Simulation summary

Nd4SnBiON (Pmn21), (010) surface by RPBE -> ΔE_N (RPBE) -0.60 eV
TiRhLaPbO6 (Pc) by DFT-r2SCAN -> modulus of rigidity (G) 68 GPa, Young's modulus E 183 GPa